Computed values

| Crystal | Symmetry | Case | Theory | Remark | Result |
|---|---|---|---|---|---|
| HfW2TiO8 | Imm2 | nitrogen at the oxygen position (N_O) (site 1 of 4), 12.5% N-doped | rev-vdW-DF2 | - | density of states within about 0.4 eV of the Fermi level 0.554 states/eV per atom |
| HfZrSbAs | P-6m2 | neutral antimony-on-zirconium antisite defect (Sb_Zr), cell size N_atoms = 32 | GGA-PBEsol | - | density of states within about 0.4 eV of the Fermi level 0.334 states/eV per atom |
| HfTiMoCu | P4mm | neutral molybdenum vacancy defect (v_Mo), cell size N_atoms = 32 | HISS | - | density of states within about 0.4 eV of the Fermi level 0.688 states/eV per atom |
| Al2C | P63/mmc | lead at the aluminum position (Pb_Al), 1/36 substitution | HSEsol+SOC | - | density of states within about 0.4 eV of the Fermi level 0.106 states/eV per atom |
| tetragonal Cr2B | - | oxygen at the boron position (O_B), 25% O-doped | HSE | - | density of states within about 0.4 eV of the Fermi level 0.462 states/eV per atom |
| B2 IrAl | Pm-3m | W substituting for Ir, 1 in 16 | HSE12 | doubtful: a missing or small moment may come from starting with too little spin, or none | density of states within about 0.4 eV of the Fermi level 0.137 states/eV per atom |
| Ti5Te8 | C2/m | neutral tellurium vacancy defect (v_Te) (site 1 of 3), cell size N_atoms = 26 | GGA-PBEsol | - | density of states within about 0.4 eV of the Fermi level 0.883 states/eV per atom |
| SrLaAg10 | Pmmm | Pd substituting for Ag (site 2 of 5), 1 in 20 | GGA-PBEsol | - | density of states within about 0.4 eV of the Fermi level 0.475 states/eV per atom |
| TiCoRhAl | I-4m2 | - | r²SCAN | - | density of states within about 0.4 eV of the Fermi level 0.328 states/eV per atom; spin polarisation near the Fermi level 95.29 %; shear modulus (Hill average) 99.40 GPa; Young's modulus (Hill average) 253.9 GPa; largest spin moment on one atom 1.241 μB; Poisson's ratio (Hill average) 0.277 |
| Sc4SbS2 | P21/m | neutral antimony vacancy defect (v_Sb), cell size N_atoms = 28 | HSE12s | - | density of states within about 0.4 eV of the Fermi level 0.492 states/eV per atom |
| Au3SnSb2 | I4/mmm | Bi substituting for Sn, 1 in 5 | BEEF-vdW | - | density of states within about 0.4 eV of the Fermi level 0.425 states/eV per atom |
| Fe5Si3 | Im-3m | manganese at the iron position (Mn_Fe) (next to 8 Fe), 10% Mn-doped | WC | - | density of states within about 0.4 eV of the Fermi level 0.540 states/eV per atom; spin polarisation near the Fermi level 41.49 %; net spin moment of the cell 6.881 μB; largest spin moment on one atom 2.599 μB |
| RuRh2NiAl4 | Amm2 | - | HSE | - | density of states within about 0.4 eV of the Fermi level 0.186 states/eV per atom |
| Ti2Ni-type Hf2Rh | - | niobium at the hafnium position (Nb_Hf) (6-fold site), 1/16 substitution | r2SCAN+SOC | - | density of states within about 0.4 eV of the Fermi level 0.840 states/eV per atom |
| Nb3Si2 | P4/mbm | - | SG4 | - | density of states within about 0.4 eV of the Fermi level 0.590 states/eV per atom |
| VNbO4 | Pmma | neutral vanadium self-interstitial, cell size N_atoms = 24 | mBEEF | - | density of states within about 0.4 eV of the Fermi level 0.251 states/eV per atom; spin polarisation near the Fermi level 49.52 %; net spin moment of the cell 11.84 μB; largest spin moment on one atom 2.709 μB |
| SrLaRu2Si2 | P4mm | neutral lanthanum vacancy defect (v_La), cell size N_atoms = 24 | HSE12s | - | density of states within about 0.4 eV of the Fermi level 0.386 states/eV per atom |
| MoSi2-type Au2Al | I4/mmm | molybdenum at the aluminum position (Mo_Al), 1/9 substitution | GGA-PBEsol | - | density of states within about 0.4 eV of the Fermi level 0.267 states/eV per atom; spin polarisation near the Fermi level 0.37 %; largest spin moment on one atom 0.754 μB |
| RhAgF6 | R-3 | gold at the silver position (Au_Ag), 1/4 substitution | r²SCAN | doubtful | density of states within about 0.4 eV of the Fermi level 0.426 states/eV per atom; spin polarisation near the Fermi level -77.10 %; net spin moment of the cell 8 μB |
| Ru4IrNiAl4 | P4mm | neutral iridium vacancy defect (v_Ir), cell size N_atoms = 40 | HSE | - | density of states within about 0.4 eV of the Fermi level 0.541 states/eV per atom |
| Pd3Cu13 | Amm2 | neutral Pd-on-Cu antisite (site 5 of 7), 32-atom cell | HSE | - | density of states within about 0.4 eV of the Fermi level 0.235 states/eV per atom |
| Ba2Zn7Al | P-4m2 | Au substituting for Zn (site 4 of 5), 14.3% Au | HSE | - | density of states within about 0.4 eV of the Fermi level 0.523 states/eV per atom |
| L12 Fe3Ge | - | beryllium at the iron position (Be_Fe), 1/24 substitution | HSE | - | density of states within about 0.4 eV of the Fermi level 0.282 states/eV per atom; spin polarisation near the Fermi level -29.94 %; largest spin moment on one atom 3.044 μB |
| Ir8Rh4Co4Al15Ga | R3m | - | GGA-PBEsol | - | density of states within about 0.4 eV of the Fermi level 0.380 states/eV per atom |